Computed values

Calculations on a recoil event initiated on the indium sublattice of cubic indium phosphide (F$\bar{4}$3m, cubic) (144-atom cell, T = 0 K, struck atom bound to 4 P atoms, initial momentum tilted about 3° from [$\bar{1}$$\bar{1}$$\bar{1}$] and 68° from the direction of a bonding partner, P atom 4.4 Å forward along the recoil axis at a lateral offset of 2.2 Å) with r²SCAN molecular dynamics (remark: not checked against measurements; may be off, as a trajectory didn't conserve energy well; from the kinematics of one head-on collision with a free atom) yield an E$_{min}$ of Xe ions to transfer E$_d$ (any surviving defect) of 10.4 eV and a minimum incident electron energy to transfer the threshold displacement energy (any surviving defect) of 393 keV. Calculations on an O atom (neighbours Zn at 1.94 Å (which has 4 O), Zn at 2.03 Å (3 O), In at 2.11 Å (5 O), Zn at 2.22 Å (5 O); 3.25 Å from the defect) at an O vacancy (charge 0; the missing O was bonded to 3 In and 2 Zn; nearest metals Zn at 1.6 Å, In at 1.9 Å, In at 2.4 Å, Zn at 2.4 Å and In at 2.7 Å) in a-InZnO (In:Zn = 1:2) (smeared by 1 eV, energy axis anchored to the peak position measured for ZnO) with r²SCAN with half a core hole (remark: such values missed their lab check; a learned potential made the glass; includes a lasting rearrangement of the glass) yield an O K-edge absorption onset at a cross section of 0.25 Mb of 531.20 eV, an absorption-weighted mean photon energy ⟨E⟩ at the O K edge from 528 to 548 eV of 538.64 eV, a location of the 1st of 3 maxima in the O K-edge absorption cross-section of 534.6 eV, an energy of the 2nd of 3 peaks in the O K-edge XANES of 537.7 eV and an O K-edge XANES peak position (peak 3 of 3) of 542.6 eV. Calculations on substitutional Ca on the In site (Ca$_\text{In}$) in cubic InAl$_3$P$_4$ (P$\bar{4}$3m, cubic) (ordered alloy) with DD-RSH-CAM (remark: a lower state may be missing; a further charge may be stable; this method missed its lab check) yield a highest stable charge state of 1 e and a lowest stable charge state of -1 e. With r²SCAN+rVV10, we obtain for substitutional Pt on the Mo site (Pt$_\text{Mo}$) in 2H-molybdenum ditelluride (P6$_3$/mmc, hexagonal) (remark: the spin is unsure) a no. of unpaired electrons for defect charge +2 of 0.0, a no. of unpaired electrons for defect charge +1 of 1 and a μ_Pt in the PAW sphere at defect charge state q = +1 of 0.04 μ_B. Calculations on a 4-layer stack of GaSe in AbbA BccB CaaC BccB stacking (sites lettered from the bottom, anions in capitals) with r²SCAN+rVV10 yield an a (constrained to the monolayer lattice constant a$_{ML}$) of 3.751 Å. Calculations on an In atom (bonded to 5 O at 2.13 to 2.33 Å) in amorphous In-Ga-Zn oxide (In:Ga:Zn = 5:1:6) (defect-free, quenched sample 5) with DFT-r2SCAN (remark: such values missed their lab check, which had only other elements; a learned potential made the glass) yield a ¹¹⁵In NQCC (C_Q) of -124 MHz and a quadrupolar asymmetry parameter η$_Q$ of 0.77. Calculations on inward diffusion of Cl at the Si-terminated tetragonal MoSi2(112) surface (1.2 Cl atoms/nm², from its most stable site on the surface to that up to 2.15 Å deep) with r²SCAN+rVV10 on rescaled rev-vdW-DF2 geometries (remark: not checked against measurements; a lower route may have been missed; the saddle leads to a state with a displaced host atom) yield an overall barrier height excluding zero-point energy of 9.05 eV. With r²SCAN ΔSCF, we obtain for substitutional Ti on the Zn site (Ti$_\text{Zn}$) in zinc blende ZnS (F$\bar{4}$3m, cubic) (charge +2, atom: Zn with 4 S at 2.30 to 2.46 Å, 3.9 Å from the defect) (remark: such values missed their lab check, which had only other elements) a Zn 2p BE shift vs. pristine crystal of 0.85 eV, an initial-state term of ΔE$_B$(Zn 2p) (defective minus perfect crystal) of 0.89 eV and a final-state contribution to the Zn 2p core-level shift relative to the perfect crystal of -0.04 eV. Calculations on a complex of substitutional N on the O site and substitutional Sr on the Zr site (N$_\text{O}$–Sr$_\text{Zr}$) in baddeleyite (zirconium dioxide) (charge +2, spin 1/2, on the O site with 3 Zr at a mean 2.09 Å, about C1 symmetry, nucleus: O with 1 N at 1.34 Å and 3 Zr at 2.29 to 2.61 Å, 1.34 Å from the atom with the most spin) with DD-PBE0 on HSE06 geometries yield a Fermi contact hyperfine coupling a$_{iso}$ of ¹⁷O of -20.7 MHz, an A$_{dip}$(¹⁷O) (A∥ = A$_{iso}$ + 2A_dip) of -33.2 MHz, a ¹⁷O C$_Q$ of -11.3 MHz and a local spin population from Voronoi analysis of 0.177 electrons. With HSE06 ΔSCF on r²SCAN+rVV10 geometries, we obtain for a C atom (bonded to 3 H and C; 1.9 Å above the adsorbate-free surface's top heavy atom; one of 7 alike) of intact adsorbed Hf(NEt2)4 on hydroxylated ($\bar{1}$11) surface of monoclinic HfO$_2$ with 2.3 terminal and 2.3 bridging OH groups per nm² (θ = 0.57 nm⁻²) (remark: its lab check passed, but had no case like this; at best metastable, as a reacted form is lower) an E$_B$(C 1s) (adsorbate-free surface E$_{vac}$ = 0, calibrated to one experimental line) of 289.22 eV. With binary-encounter-Bethe (BEB) theory on G0W0 levels//ωB97X-D3(BJ), we obtain for gaseous TaS2 (name: tantalum disulfide) (remark: not checked against measurements) an electron-impact total ionization cross section (TICS) at 10 eV of 0.401 Å², an electron-impact total ionization cross section (TICS) at 12 eV of 2.13 Å², an electron-impact total ionization cross section (TICS) at 15 eV of 5.01 Å², an electron-impact total ionization cross section (TICS) at 20 eV of 8.44 Å², an electron-impact total ionization cross section (TICS) at 30 eV of 12.4 Å² and an electron-impact total ionization cross section (TICS) at 50 eV of 14.4 Å². With DFT-PBEsol, we obtain for a Pd interstitial defect (Pd$_\text{i}$) in θ-aluminum oxide (at the global minimum of its migration energy profile) (remark: not checked against measurements) a relaxation volume of the defect with charge 0 of 17.6 Å^3. Calculations on substitutional Ta on the Ti site (Ta$_\text{Ti}$) in rutile titanium dioxide (P4$_2$/mnm, tetragonal) (μ$_{tot}$(q = +1) = 0 μB, μ$_{tot}$(q = 0) = 1 μB) with HISS (remark: depends on the cell's size; the host also self-traps holes; such values missed their lab check) yield a luminescence band width at 0 K for capture of a hole by the defect with charge 0 of 0.65 eV. Calculations on a freestanding NW (wire axis ∥ [111], D = 0.44 nm) of cubic ruthenium aluminide (Pm$\bar{3}$m, cubic) (6 atoms/cell, cell formula Al$_3$Ru$_3$) with DFT-r2SCAN (remark: magnetic here, unlike the bulk, perhaps spuriously; another spin state competes; another spin state is nearly tied, and may conduct very differently) yield a Fermi-level DOS per atom of 0.446 states/(eV atom). With r²SCAN+rVV10, we obtain for an O atom (bonded to C; O-C 1.19 Å; one of 2 alike) of intact adsorbed dicobalt hexacarbonyl tert-butylacetylene on pristine (010) facet of Pnma NiSi (smallest lattice constant b) (θ = 0.44 nm⁻²) (remark: the thin slab distorts; the surface is metastable, as it has a lower form; partly dissociated, with a bond stretched by over 18%; a bond of the surface opens) a vertical position with respect to the top non-H surface atom prior to adsorption of 2.7 Å. With ωB97M-V//ωB97X-D3(BJ), we obtain for the gas-phase dissociative electron attachment e⁻ + LaPhCl2 → LaCl2 + Ph⁻ (remark: not checked against measurements) a thermochemical threshold E$_{th}$(0 K) of 2.36 eV. Calculations on an In atom (neighbours O at 2.07, 2.08, 2.10, 2.13 and 2.23 Å; nearest metal Zn at 3.05 Å; 2.74 Å from the defect) at interstitial H (charge +1; as a hydroxyl; nearest metals In at 2.6 Å, Ga at 2.7 Å, In at 2.7 Å, In at 2.9 Å and In at 3.0 Å) in amorphous InGaZnO_x (In/Ga/Zn molar ratio 3/1/1) with DFT-r2SCAN (remark: not checked against measurements; a learned potential made the glass; without the cell's charged background, about 0.2 eV higher per unit of positive charge; with the core hole its sign may differ) yield an initial-state In 1s binding energy relative to the average for indium in the defect-free film of 0.45 eV and an initial-state chemical shift of the In 1s XPS binding energy from the same atom's defect-free value of 0.54 eV. Calculations on an In atom (neighbours O at 2.09, 2.12, 2.19 and 2.21 Å; H at 1.86 Å; nearest metal In at 3.33 Å; 1.86 Å from the defect) at an O vacancy holding one H (charge -1; as H on metal; the missing O was bonded to 4 In; nearest metals In at 2.0 Å, In at 2.1 Å, In at 2.3 Å, In at 2.4 Å and In at 3.8 Å) in amorphous In-Ga oxide (In:Ga = 1:1) with DFT-r2SCAN (remark: not checked against measurements; a learned potential made the glass; it may ionize in a larger cell; metals trap two of the electrons, and in HSE06 such forms are almost never as stable as charge +1; without the cell's charged background, about 0.2 eV higher per unit of positive charge; with the core hole its sign may differ) yield an initial-state In 1s binding energy relative to the average for indium in the defect-free film of 0.17 eV and an initial-state chemical shift of the In 1s XPS binding energy from the same atom's defect-free value of 0.36 eV. Calculations on an O atom (bonded to 2 Zr at 1.98 to 2.39 Å and 1 Ti at 1.99 Å; 2.7 Å from the defect's centre; 2.1 Å into the monoclinic ZrO2(010) from the electrode's outer plane) at Cl on N's site (in the electrode's outer plane) in a stack of m-ZrO$_2$(010) with TiN(001) top and bottom electrodes and 5.5 additional O atoms per nm² with r²SCAN ΔSCF (remark: atoms' shifts narrowly missed their lab check; one small model of the interface; the shift's zero is unsure by a few tenths of an eV) yield an O 1s core-level shift relative to the mean binding energy 3 to 5.5 Å from the metal in defect-free monoclinic ZrO$_2$(010) of -0.77 eV. With rev-vdW-DF2, we obtain for NH$_3$* → NH$_2$* + H* on Mo(321) precovered with 3.6 N(CH$_3$)$_2$/nm² (in-plane cell area 1.11 nm²) a N–H distance in the transition state, breaking bond of 1.33 Å, a magnitude of the TS imaginary frequency with the slab atoms held fixed of 1285 cm-1, a net Bader charge on the adsorbate in the activated complex of -0.34 e and a ZPE correction to the forward barrier of -0.19 eV. With HISS, we obtain for a complex of substitutional Sn on the Ga site and the Ga vacancy (Sn$_\text{Ga}$–V$_\text{Ga}$) in monoclinic IGZO (P2/m, monoclinic) (cation-ordered structure, total magnetic moment 2 μB for q = 0 and 1 μB for q = -1) (remark: one charge is never the lowest (negative U); the spin is unsure; such values missed their lab check) a classical (Franck-Condon) emission energy for radiative electron capture at charge 0 of 0.97 eV, a Franck-Condon photoionization energy for electron release from charge -1 of 3.59 eV, a vertical emission energy for radiative hole capture at charge state -1 of 0.45 eV and a vertical photoionization energy for hole emission from charge state 0 of 3.07 eV. Calculations on Ga-As bond breaking by HF$_2$⁻(aq) in GaAs modeled as a Ga(OH)$_2$(H$_2$O)-AsH$_2$ cluster (explicit solvation by 3 further H2O, 1 mol dm⁻³ etchant, mechanism in which the metal first coordinates the new ligand) with ωB97M-V/C-PCM//B3LYP-D4 (remark: this method missed its lab check; includes the metal's uptake of water; the metal may hold too few waters) yield a relative free energy ΔG of IM1 at 25 °C (bond still intact, new ligand other than water at the metal centre, separated reactants taken as zero) of -27.5 kJ mol⁻¹ and a relative Gibbs energy ΔG of INT2 (bond uncleaved, incoming non-water group bound to the metal, 25 °C, separated reactants as zero) of 9.0 kJ mol⁻¹. Calculations on cubic platinum dialuminide (Fm$\bar{3}$m, cubic) (CaF2 prototype, tensile axis ∥ [111], constant hydrostatic P = 8 GPa, other σ$_{ij}$ relaxed, σ = ε = 0 under pressure alone) with DFT-r2SCAN (remark: past the first instability in r2SCAN) yield a tensile stress (true) at 37.5% extension of 21.5 GPa. Calculations on Pca2₁ HfO$_2$ with Sr on 6.25% and Nb on 12.5% of the cation sites (stress-free, one SQS (Hf$_{26}$Nb$_4$Sr$_2$O$_{64}$), homogeneous switching, polar layers become spacers and spacers become polar) with DFT-PBEsol (remark: not checked against measurements) yield a polarisation switching barrier of 53.5 meV per formula unit, an energy offset of the reversed-polarization state from the starting state, without dopant migration of 5.0 meV per formula unit and a half the switched polarization along c of 51.5 μC/cm2. With RPBE on r²SCAN geometries, we obtain for Sn diffusing by the vacancy mechanism in hexagonal vanadium nitride (P$\bar{6}$m2, hexagonal) (N-substitutional, in a pair with V_N, rich limits at Δμ$_i$ = 0 or zero vacancy formation energy, whichever is reached first, without other compounds) (remark: the same calculation in r2SCAN missed its lab check; a structure wasn't relaxed in its final electronic state; an upper bound; diffusion in real samples may be far faster) a diffusion activation energy at the equilibrium vacancy concentration under V-rich conditions of 3.73 eV and a diffusion activation energy at the equilibrium vacancy concentration under N-rich conditions of 5.68 eV. With HSE06 on r²SCAN geometries, we obtain for a Ga atom (neighbours O at 1.81, 1.82 and 1.85 Å; H at 1.64 Å; nearest metal Zn at 2.90 Å; 1.64 Å from the defect) at an O vacancy holding two H (charge 0; as two H on metals; the missing O was bonded to 1 Ga and 3 Zn; nearest metals Ga at 1.6 Å, Zn at 2.1 Å, Zn at 2.2 Å, Zn at 3.0 Å and Zn at 3.5 Å) in a-GaZnO (Ga:Zn = 1:5) (remark: such values missed their lab check; a learned potential made the glass; includes a lasting rearrangement of the glass) a ⁷¹Ga quadrupolar coupling constant C_Q of -9.6 MHz and a quadrupolar asymmetry parameter η$_Q$ of 0.79. Calculations on a regular Al-Sn bond near the interface of amorphous Al2O3 on SnO(001) (0.7 Å into the SnO from interface 1, total charge 0, reaction: Al-Sn + HF → Al-F + H-Sn) with r²SCAN+rVV10 + harmonic transition-state theory (remark: one path at one site in one model; may include a change elsewhere in the stack; more than one step, with one saddle converged; the end differs between HSE06 and r2SCAN; only H's modes are counted, with one too many at the saddle; no tunnelling; not checked against measurements) yield a kinetic isotope effect on the reverse rate constant, k$_H$/k$_D$, at 125 °C of 1.2 and a kinetic isotope effect on the reverse rate constant, k$_H$/k$_D$, at 400 °C of 1.1. Calculations on single O atom on the Ru(0001) surface bearing 1.9 MeC(NMe)2 per nm² (1.59 nm² cell, Me-amd: N,N'-dimethylacetamidinate) with r²SCAN+rVV10//rev-vdW-DF2 (remark: the same calculation in rev-vdW-DF2 missed its lab check on clean surfaces; the clean surface's cell may differ in width) yield an adsorption energy penalty vs. the clean surface (positive = weaker binding) of 0.02 eV. Calculations on Na_Zn at the perfect screw dislocation in cubic zinc selenide (F$\bar{4}$3m, cubic) (1/2⟨110⟩ Burgers vector, ⟨110⟩ line direction, most stable core configuration found, defect spacing 16.0 Å along the line) with DFT-r2SCAN (remark: this method missed its lab check in Si; the core shifts or is rebuilt, so it depends on the defects' spacing) yield a binding energy to the dislocation (positive = attractive) at a Fermi level 0.12 eV above the VBM of 1.35 eV and a binding energy to the dislocation (positive = attractive) at a Fermi level 1.77 eV above the VBM of 0.90 eV. With RPBE//rev-vdW-DF2, we obtain for the reaction Si2H6* → SiH3SiH2* + H* on Si-terminated MnP-type RhSi(011) (axes b < a < c) precovered with 4.4 PF3 per nm² (in-plane cell area 1.58 nm²) (remark: the clean surface was searched harder than the layer; it binds differently on the clean surface) a difference in gas-referenced transition-state energy between the covered and clean surfaces (covered − clean) of 0.88 eV. With optB88-vdW//rev-vdW-DF2, we obtain for cleavage of TiCl$_4$* into TiCl$_3$* + Cl* on an Al$_3$Ti(110) slab terminated by Al and pre-covered by 7.1 CH$_3$ per nm² (in-plane cell area 1.4 nm²) (remark: the same calculation in rev-vdW-DF2 missed its lab check on clean surfaces' barriers; the layer has a lower arrangement that the search missed; the surface itself rearranges; the layer rearranges into a higher form than its reference, and a lower one may exist; the search may have missed a lower arrangement of the layer; the layer is metastable; getting through the layer probably has a higher barrier; only an estimate, as no saddle converged; it binds differently on the clean surface) a difference in gas-referenced transition-state energy between the covered and clean surfaces (covered − clean) of 1.72 eV. Calculations on an ordered monolayer of the carboxylic acid C13H23F3O2 (R-COOH → RCOO* + ½ H2, R = 12,12,12-trifluorododecyl) on bare Ta(110) surface (2-molecule cell, 3.72 molecules/nm²) with optB88-vdW on rev-vdW-DF2 geometries (remark: this kind of calculation missed its lab check; such changes were mostly too negative; noisy by about 0.05 eV; a carboxylate has bent over, and binds through its carbon too) yield a work function shift relative to the uncoated surface of -0.22 eV.